DFT results

non-crystalline ZrSiO4, one N2 molecule, at rest in the lowest-energy site of one cell, centered 2.44 Å from the nearest atom of the pristine glass, shortest contact N–O 2.52 Å
functional: r2SCAN+rVV10
remark: a learned potential made the glass; bonds of the glass change
sum of the net Bader charges of the molecule's atoms: -0.04 e
internuclear distance of the molecule's bond: 1.113 Å
maximum displacement magnitude among the glass matrix atoms: 0.49 Å
glass strain energy: 0.26 eV

borosilicate glass with four B to 15 Si (modelled as Si30B8O72), one triplet O2 molecule, at one cell's lowest site, centred 3.15 Å from the nearest atom of the undisturbed glass, closest contact O to O 3.07 Å, at rest
functional: r2SCAN+rVV10
remark: the glass is a bond-switching model; the search can miss sites where the gas takes an electron or reacts
sum of the net Bader charges of the molecule's atoms: -0.02 e
fraction of the gas-phase spin moment remaining localized on the molecule: 0.99
internuclear distance of the molecule's bond: 1.224 Å
maximum displacement magnitude among the glass matrix atoms: 0.04 Å
glass strain energy: 0.00 eV

non-crystalline Al3O3N, one triplet O2 molecule, at the top of the barrier in one periodic cell's bottleneck, closest contact 2.01 Å between O of the gas and Al of the glass, opening centred 1.08 Å from the nearest atom of the undisturbed structure
functional: r2SCAN+rVV10
remark: a learned potential made the glass; bonds of the glass change; the search can miss sites where the gas takes an electron or reacts; for the intact gas, which may also react with the glass; the gas is partly an ion, which semilocal DFT favours; some of the gas's spin passes to the glass; the barrier is only a lower bound for its path
sum of the net Bader charges of the molecule's atoms: -0.64 e
fraction of the gas-phase spin moment remaining localized on the molecule: 0.70
internuclear distance of the molecule's bond: 1.314 Å
maximum displacement magnitude among the glass matrix atoms: 2.10 Å
glass strain energy: 2.85 eV

non-crystalline GeS2, one HCl molecule, at rest in the lowest-energy site of one cell, centered 3.18 Å from the nearest atom of the pristine glass, shortest contact H–S 2.30 Å
functional: r2SCAN+rVV10
remark: a learned potential made the glass; for the intact gas, which may also react with the glass
sum of the net Bader charges of the molecule's atoms: -0.03 e
internuclear distance of the molecule's bond: 1.305 Å
maximum displacement magnitude among the glass matrix atoms: 0.20 Å
glass strain energy: 0.04 eV